{"compound": "CuO₂Sn", "space_group": "P4mm", "system": "atomically thin sheet, 2-layer slab", "method": "PBE+D3(BJ)", "mean nearest-neighbor separation [Å]": 2.027, "distance between the outermost atomic planes [Å]": 5.872, "average layer spacing d_avg [Å]": 4.326}
{"compound": "SrPd2P2", "space_group": "I4/mmm", "system": "(100) surface, 6.3 Å film", "method": "DFT (r2SCAN)", "mean nearest-neighbor separation [Å]": 2.479, "separation of the film's two opposite outermost atomic planes [Å]": 4.421, "smallest interatomic separation [Å]": 2.181}
{"compound": "(112̄0) GaMgO₄Sc surface", "space_group": "R3m", "system": "film 8.3 angstroms in thickness", "method": "DFT-PBE", "mean nearest-neighbor separation [Å]": 1.956, "separation of the film's two opposite outermost atomic planes [Å]": 6.971, "smallest interatomic separation [Å]": 1.867}
{"compound": "(101) Ba₃In₂O₆ surface", "space_group": "I4/mmm", "system": "film 12.4 angstroms in thickness", "method": "DFT-PBEsol", "mean nearest-neighbor separation [Å]": 2.238, "separation of the film's two opposite outermost atomic planes [Å]": 11.72, "smallest interatomic separation [Å]": 2.032}
{"compound": "SSb₂SeTe", "space_group": "R3m", "system": "atomically thin sheet, 2-layer slab", "method": "r2SCAN+D3(BJ)", "mean nearest-neighbor separation [Å]": 2.821, "distance between the outermost atomic planes [Å]": 16.76, "average layer spacing d_avg [Å]": 9.740}
{"compound": "(001) ordered CoGe₀.₅Si₀.₅ surface", "space_group": "P2₁", "system": "film 8.9 angstroms in thickness", "method": "DFT (LDA)", "mean nearest-neighbor separation [Å]": 2.256, "separation of the film's two opposite outermost atomic planes [Å]": 8.238, "smallest interatomic separation [Å]": 2.183}
{"compound": "HfTaN2", "space_group": "P-6m2", "system": "(11-20) surface, 6.1 Å film", "method": "DFT-PBE", "mean nearest-neighbor separation [Å]": 2.095, "separation of the film's two opposite outermost atomic planes [Å]": 4.521, "smallest interatomic separation [Å]": 2.004}
{"compound": "L10 IrV", "space_group": "P4/mmm", "system": "(110) surface, 9.6 Å film", "method": "DFT-PBEsol", "mean nearest-neighbor separation [Å]": 2.590, "separation of the film's two opposite outermost atomic planes [Å]": 7.574, "smallest interatomic separation [Å]": 2.554}
{"compound": "(112̄0) NiPtSn₂Zr₂ surface", "space_group": "R3m", "system": "film 8.9 angstroms in thickness", "method": "DFT-PBE", "mean nearest-neighbor separation [Å]": 2.612, "separation of the film's two opposite outermost atomic planes [Å]": 7.144, "smallest interatomic separation [Å]": 2.497}
{"compound": "Ga3P2As", "space_group": "P3m1", "system": "(11-20) surface, 5.8 Å film", "method": "DFT-PBEsol", "mean nearest-neighbor separation [Å]": 2.355, "separation of the film's two opposite outermost atomic planes [Å]": 4.530, "smallest interatomic separation [Å]": 2.319}
{"compound": "(112̄0) CGe₂Si₃ surface", "space_group": "P3m1", "system": "film 3.6 angstroms in thickness", "method": "DFT-PBEsol", "mean nearest-neighbor separation [Å]": 2.084, "separation of the film's two opposite outermost atomic planes [Å]": 2.806, "smallest interatomic separation [Å]": 1.806}
{"compound": "AlTaTe₄", "space_group": "P2/m", "system": "atomically thin sheet, 2-layer slab", "method": "PBE+D3(BJ)", "mean nearest-neighbor separation [Å]": 2.754, "distance between the outermost atomic planes [Å]": 10.05, "average layer spacing d_avg [Å]": 6.530}
{"compound": "(112̄0) ordered Cs₀.₅K₀.₅Br surface", "space_group": "P3̄m1", "system": "film 4.7 angstroms in thickness", "method": "DFT-PBEsol", "mean nearest-neighbor separation [Å]": 3.161, "separation of the film's two opposite outermost atomic planes [Å]": 2.456, "smallest interatomic separation [Å]": 3.092}
{"compound": "BeCl2", "space_group": "P-3m1", "system": "sheet, 2 layers", "method": "PBE+D3(BJ)", "mean nearest-neighbor separation [Å]": 2.250, "distance between the outermost atomic planes [Å]": 8.285}
{"compound": "Fe₂P₂S₃Se₃", "space_group": "Cm", "system": "atomically thin sheet, 2-layer slab", "method": "rVV10", "mean nearest-neighbor separation [Å]": 2.207, "distance between the outermost atomic planes [Å]": 9.975, "average layer spacing d_avg [Å]": 6.546}
{"compound": "BiPb", "system": "(001)-oriented film, roughly 13 Å in thickness, outermost Pb sites occupied by Cd", "method": "DFT-PBEsol", "mean nearest-neighbor separation [Å]": 3.025, "distance between the outermost atomic planes [Å]": 9.350, "shortest interatomic distance between a substituted site and the remainder of the film [Å]": 2.947}